Cl on O's site in amorphous InGaZnO4, at an O site originally bonded to Zn at 1.91 Å, In at 2.16 Å, In at 2.16 Å, In at 2.29 Å | HSE06 hybrid DFT (remark: a learned potential made the glass; not checked against measurements; one site in one model) | O vacancy filling energy relative to ½Cl2 (q = 0 empty, q = +1 filled, EF at the CBM, negative if exothermic) -1.22 eV | O vacancy filling energy relative to ½Cl2 (q = +2 empty, q = +1 filled, EF at the CBM, negative if exothermic) -2.16 eV
AlCl3* dissociating to AlCl2* + Cl* on Al/Ni-terminated NiAl(110) at 1.2 iPr-dad/nm², 1.64 nm² cell, iPr-dad: 1,4-diisopropyl-1,4-diazabutadiene | harmonic transition-state theory on optB88-vdW//rev-vdW-DF2 (remark: the same calculation in rev-vdW-DF2 missed its lab check on clean surfaces' barriers; may be too fast, as any rise to the separated fragments isn't counted) | log10 of the forward rate coefficient in s⁻¹ at 200 °C 9.5 | log10 of the forward rate coefficient in s⁻¹ at 300 °C 10.1 | log10 of the forward rate coefficient in s⁻¹ at 400 °C 10.5 | log10 of the reactive uptake coefficient at 300 °C, excluding site blocking by the layer 0.0
ordered Hf0.5Zr0.5O2 (space group No. 4), C substitutional on Hf (CHf), alloy with an ordered atomic arrangement | r²SCAN with HSE06 band edges (remark: a further charge may be stable) | most positive stable charge state 3 e
amorphous Ga-Zn mixed oxide with a molar Ga-to-Zn ratio of 5:1, O atom (neighbours Ga at 1.82 Å (which has 4 O), Ga at 1.94 Å (5 O), Zn at 2.26 Å (6 O)), pristine, quenched model 5, 1 eV broadening, energies calibrated against the measured ZnO peak | r²SCAN with half a core hole (remark: not checked against measurements; a learned potential made the glass) | O K-edge σ_abs at peak 1 of 2 1.32 Mb | O K-edge XAS peak cross-section (peak 2 of 2) 0.95 Mb